[DFT-PBE] MoRe [Cmm2, no. 35], at 6 gigapascals: a-axis lattice constant = 3.116 Å, unit-cell parameter b = 4.399 Å, lattice constant c = 13.24 Å, crystallographic density D_x = 15.49 g cm⁻³, average nearest-neighbor distance ⟨d_NN⟩ = 2.693 Å, minimum first-shell coordination distance d_min of Mo = 2.695 Å
[DFT-r2SCAN] CaZn2Cu3 [Cmmm, no. 65]: a-axis lattice constant = 5.223 Å, unit-cell parameter b = 8.818 Å, lattice constant c = 4.086 Å, crystallographic density D_x = 6.379 g cm⁻³, average nearest-neighbor distance ⟨d_NN⟩ = 2.592 Å, minimum first-shell coordination distance d_min of Ca = 2.978 Å
[DFT (LDA)] MgS (magnesium sulphide) [P63mc, no. 186], (0001) biaxial strain, ε = +1.2%: a-axis lattice constant = 4.020 Å, lattice constant c = 12.70 Å, crystallographic density D_x = 2.107 g cm⁻³, average nearest-neighbor distance ⟨d_NN⟩ = 2.431 Å, minimum first-shell coordination distance d_min of Mg = 2.427 Å, distance from magnesium to the furthest atom in its first coordination sphere = 2.440 Å; vs experiment: unstrained MgS (Fm-3m): density = 2.68 g/cm³ (pycnometry)
[DFT-PBE] rhombohedral potassium niobium oxide: a-axis lattice constant = 5.727 Å, lattice constant c = 7.058 Å, crystallographic density D_x = 4.473 g cm⁻³, average nearest-neighbor distance ⟨d_NN⟩ = 2.058 Å, minimum first-shell coordination distance d_min of O = 1.880 Å, distance from oxygen to the furthest atom in its first coordination sphere = 1.880 Å; vs experiment: KNbO3 (Amm2): density = 4630 kg/m³ (single crystal)
[DFT-PBEsol] InS, sheet: a-axis lattice constant = 3.832 Å, average nearest-neighbor distance ⟨d_NN⟩ = 2.514 Å, distance between the outermost atomic planes = 5.155 Å, minimum first-shell coordination distance d_min of S = 2.514 Å, distance from sulfur to the furthest atom in its first coordination sphere = 2.514 Å
[DFT-PBE] LaYCo4P4 [C2/m, no. 12], (001) biaxial strain, ε = +2%: a-axis lattice constant = 10.63 Å, unit-cell parameter b = 3.978 Å, lattice constant c = 7.741 Å, crystallographic density D_x = 6.432 g cm⁻³, average nearest-neighbor distance ⟨d_NN⟩ = 2.399 Å, minimum first-shell coordination distance d_min of Co = 2.210 Å
[r²SCAN+D3(BJ)] WMoS2Se2 [P-6m2, no. 187]: a-axis lattice constant = 3.234 Å, lattice constant c = 12.69 Å, crystallographic density D_x = 7.253 g cm⁻³, average nearest-neighbor distance ⟨d_NN⟩ = 2.467 Å, minimum first-shell coordination distance d_min of Mo = 2.416 Å, distance from molybdenum to the furthest atom in its first coordination sphere = 2.416 Å
[DFT-PBE] MgYAuPb [F-43m, no. 216]: a-axis lattice constant = 7.229 Å, crystallographic density D_x = 9.095 g cm⁻³, average nearest-neighbor distance ⟨d_NN⟩ = 3.130 Å, minimum first-shell coordination distance d_min of Y = 3.130 Å, distance from yttrium to the furthest atom in its first coordination sphere = 3.130 Å
[DFT-PBE] Al2B3N5 [Cm, no. 8], (001) biaxial strain, ε = -4.5%: a-axis lattice constant = 5.520 Å, unit-cell parameter b = 2.551 Å, lattice constant c = 11.75 Å, crystallographic density D_x = 3.142 g cm⁻³, average nearest-neighbor distance ⟨d_NN⟩ = 1.534 Å, minimum first-shell coordination distance d_min of N = 1.450 Å
[DFT-PBEsol] tetragonal PTO [P4mm, no. 99], (110) biaxial strain, ε = -2%: a-axis lattice constant = 3.846 Å, crystallographic density D_x = 8.158 g cm⁻³, average nearest-neighbor distance ⟨d_NN⟩ = 1.993 Å, distance from titanium to the furthest atom in its first coordination sphere = 1.953 Å, perpendicular strain ε_⊥ along the (110) normal = 1.150 %; vs experiment: unstrained PbTiO3 (P4mm): density = 7.94 g/cm³; unstrained PbTiO3 (tetragonal, P4mm): a = 3.897, c = 4.144 Å
[DFT-r2SCAN] CuZr [Cm, no. 8], (001) biaxial strain, ε = -0.5%: a-axis lattice constant = 6.533 Å, unit-cell parameter b = 8.191 Å, lattice constant c = 5.311 Å, crystallographic density D_x = 7.429 g cm⁻³, average nearest-neighbor distance ⟨d_NN⟩ = 2.625 Å, minimum first-shell coordination distance d_min of Zr = 2.675 Å; vs experiment: unstrained CuZr (amorphous): density = 7.3 g/cm³
[r²SCAN+rVV10] Ca2SnGeF8 [P4mm, no. 99]: a-axis lattice constant = 4.118 Å, lattice constant c = 9.716 Å, crystallographic density D_x = 4.268 g cm⁻³, average nearest-neighbor distance ⟨d_NN⟩ = 2.155 Å, minimum first-shell coordination distance d_min of Sn = 2.104 Å, distance from tin to the furthest atom in its first coordination sphere = 2.202 Å
[DFT-PBEsol] GdScFe4 [F-43m, no. 216], at 3 gigapascals (remark: not the ground state): a-axis lattice constant = 6.938 Å, crystallographic density D_x = 8.464 g cm⁻³, average nearest-neighbor distance ⟨d_NN⟩ = 2.589 Å, minimum first-shell coordination distance d_min of Fe = 2.445 Å, distance from iron to the furthest atom in its first coordination sphere = 2.461 Å, change in cell volume = -2.083 %
[DFT-PBEsol] CdZn3S3Se [P3m1, no. 156]: a-axis lattice constant = 3.909 Å, lattice constant c = 12.91 Å, crystallographic density D_x = 4.703 g cm⁻³, average nearest-neighbor distance ⟨d_NN⟩ = 2.361 Å, minimum first-shell coordination distance d_min of S = 2.313 Å, distance from sulfur to the furthest atom in its first coordination sphere = 2.513 Å
[DFT-PBEsol] NiAs-type titanium monoantimonide [P63/mmc, no. 194]: a-axis lattice constant = 3.981 Å, lattice constant c = 6.210 Å, crystallographic density D_x = 6.610 g cm⁻³, average nearest-neighbor distance ⟨d_NN⟩ = 2.774 Å, minimum first-shell coordination distance d_min of Sb = 2.774 Å, distance from antimony to the furthest atom in its first coordination sphere = 2.774 Å; vs experiment: a = 4.07, c = 6.306 Å (NiAs type)
[PBE+U] NaFe3O2F6 [P21/c, no. 14]: a-axis lattice constant = 5.665 Å, unit-cell parameter b = 4.858 Å, lattice constant c = 10.48 Å, conventional-cell β = 97.00 °
[DFT-PBE] BaCaTi2O6 [P4mm, no. 99]: a-axis lattice constant = 5.546 Å, lattice constant c = 4.239 Å, crystallographic density D_x = 4.701 g cm⁻³, average nearest-neighbor distance ⟨d_NN⟩ = 2.028 Å
[PBE+D3(BJ)] In2Sb2S3Se3 [R3m], at 1 GPa: a-axis lattice constant = 3.926 Å, lattice constant c = 53.36 Å, crystallographic density D_x = 5.638 g cm⁻³, average nearest-neighbor distance ⟨d_NN⟩ = 2.683 Å, average distance from the In site to its 6 nearest neighbors = 2.750 Å
[DFT-PBEsol] Hf2Zr2C3N [R-3m], -2.4% biaxial strain in the (0001) plane: a-axis lattice constant = 3.187 Å, lattice constant c = 32.38 Å, crystallographic density D_x = 10.31 g cm⁻³, average nearest-neighbor distance ⟨d_NN⟩ = 2.254 Å, minimum first-shell coordination distance d_min of C = 2.223 Å, distance from carbon to the furthest atom in its first coordination sphere = 2.333 Å
[PBE+D3(BJ)] Mo2SSe2Te [P3m1, no. 156], (0001) biaxial strain, ε = -1.6%: a-axis lattice constant = 3.244 Å, lattice constant c = 12.90 Å, crystallographic density D_x = 7.196 g cm⁻³, average nearest-neighbor distance ⟨d_NN⟩ = 2.512 Å, minimum first-shell coordination distance d_min of Mo = 2.412 Å, distance from molybdenum to the furthest atom in its first coordination sphere = 2.694 Å
[DFT-r2SCAN] Cs2Sn2Cl3Br3 [Pmm2, no. 25], (001) biaxial strain, ε = +2.4%: a-axis lattice constant = 5.840 Å, unit-cell parameter b = 8.338 Å, lattice constant c = 7.939 Å, crystallographic density D_x = 3.648 g cm⁻³, average nearest-neighbor distance ⟨d_NN⟩ = 2.951 Å, minimum first-shell coordination distance d_min of Br = 2.765 Å
[PBE+D3(BJ)] AuBiF4 [Cmmm, no. 65]: a-axis lattice constant = 7.478 Å, unit-cell parameter b = 8.311 Å, lattice constant c = 3.767 Å, crystallographic density D_x = 6.837 g cm⁻³, average nearest-neighbor distance ⟨d_NN⟩ = 2.302 Å
[DFT-PBE] WMoRu6 [P-6m2, no. 187], uniaxial strain ∥ [0001]: +1%: a-axis lattice constant = 5.486 Å, lattice constant c = 4.405 Å, crystallographic density D_x = 12.82 g cm⁻³, average nearest-neighbor distance ⟨d_NN⟩ = 2.712 Å, minimum first-shell coordination distance d_min of Mo = 2.712 Å, distance from molybdenum to the furthest atom in its first coordination sphere = 2.743 Å
[DFT-PBEsol] PtNiAgCu5 [Pmm2, no. 25], uniaxial strain ∥ [001]: +0.75%: a-axis lattice constant = 3.582 Å, unit-cell parameter b = 3.722 Å, lattice constant c = 7.433 Å, crystallographic density D_x = 11.38 g cm⁻³, average nearest-neighbor distance ⟨d_NN⟩ = 2.521 Å, minimum first-shell coordination distance d_min of Ag = 2.583 Å
[DFT-PBE] Na2Bi2S3Se [Imm2, no. 44], uniaxial strain ∥ [001]: -0.8%: a-axis lattice constant = 5.731 Å, unit-cell parameter b = 5.799 Å, lattice constant c = 11.85 Å, crystallographic density D_x = 5.389 g cm⁻³, average nearest-neighbor distance ⟨d_NN⟩ = 2.835 Å, minimum first-shell coordination distance d_min of S = 2.794 Å
[PBE+U] RbAlVO4 [Cm, no. 8]: a-axis lattice constant = 11.08 Å, unit-cell parameter b = 9.085 Å, lattice constant c = 5.580 Å, conventional-cell β = 118.0 °
[DFT-PBEsol] CaHfNi4Si4 [C2/m, no. 12], uniaxial strain ∥ [100]: +1%: a-axis lattice constant = 10.34 Å, unit-cell parameter b = 3.817 Å, lattice constant c = 7.652 Å, crystallographic density D_x = 6.710 g cm⁻³, average nearest-neighbor distance ⟨d_NN⟩ = 2.379 Å, minimum first-shell coordination distance d_min of Ni = 2.226 Å
[PBE+D3(BJ)] PbGeI6 [P312]: a-axis lattice constant = 7.204 Å, lattice constant c = 6.815 Å, crystallographic density D_x = 5.645 g cm⁻³, average nearest-neighbor distance ⟨d_NN⟩ = 2.891 Å
[PBE+D3(BJ)] tsumoite (bismuth monotelluride), (0001) biaxial strain, ε = -3%: a-axis lattice constant = 4.286 Å, lattice constant c = 24.59 Å, crystallographic density D_x = 8.572 g cm⁻³, average nearest-neighbor distance ⟨d_NN⟩ = 3.073 Å, minimum first-shell coordination distance d_min of Te = 3.046 Å, distance from tellurium to the furthest atom in its first coordination sphere = 3.491 Å; vs experiment: unstrained BiTe (P-3m1): a = 6.47 Å (298 K); unstrained BiTe (tsumoite, P-3m1): density = 8.16 g/cm³ (natural mineral, directly measured)
[DFT-PBE] HgPtO3 [Cmcm, no. 63], at 4 gigapascals: a-axis lattice constant = 3.128 Å, unit-cell parameter b = 10.53 Å, lattice constant c = 7.406 Å, crystallographic density D_x = 12.09 g cm⁻³, average nearest-neighbor distance ⟨d_NN⟩ = 2.095 Å, average distance from the Hg site to its 2 nearest neighbors = 2.384 Å
[DFT-r2SCAN] MgZn4O5 [Cm, no. 8], (100) biaxial strain, ε = -0.5%: a-axis lattice constant = 10.70 Å, unit-cell parameter b = 3.215 Å, lattice constant c = 7.853 Å, crystallographic density D_x = 5.149 g cm⁻³, average nearest-neighbor distance ⟨d_NN⟩ = 1.965 Å, minimum first-shell coordination distance d_min of Mg = 1.955 Å
[DFT-PBEsol] AlN (aluminum nitride), (0001) biaxial strain, ε = +3.6%: a-axis lattice constant = 3.226 Å, lattice constant c = 4.860 Å, crystallographic density D_x = 3.108 g cm⁻³, average nearest-neighbor distance ⟨d_NN⟩ = 1.913 Å, minimum first-shell coordination distance d_min of Al = 1.913 Å, distance from aluminum to the furthest atom in its first coordination sphere = 1.933 Å; vs experiment: AlN (hexagonal, P63mc): a = 3.111, c = 4.974 Å (ceramic, after sintering at 4.95 GPa and 1700 C, X-ray diffraction); unstrained AlN (P63mc): density = 3.24 g/cm³